r2SCAN with spin-orbit coupling gives chalcopyrite ZnSiSb2 a r²SCAN spin-splitting energy ΔE at the CBM of 30 meV, an α_R (CBM, r2SCAN) of 0.98 eV Å, a single-axis share of the spin texture at the conduction band minimum in r²SCAN of 100 %, an overall uniaxial spin fraction at the conduction band minimum in r²SCAN of 50 % and a valley splitting at the valence band maximum (r2SCAN) of 0.000 meV.

r2SCAN with spin-orbit coupling gives chalcopyrite copper gallium selenide [I-42d, tetragonal] a r²SCAN spin-splitting energy ΔE at the CBM of 0.000 meV, an α_R (CBM, r2SCAN) of 0.10 eV Å, a single-axis share of the spin texture at the conduction band minimum in r²SCAN of 50 %, an overall uniaxial spin fraction at the conduction band minimum in r²SCAN of 50 % and a valley splitting at the valence band maximum (r2SCAN) of 0.000 meV.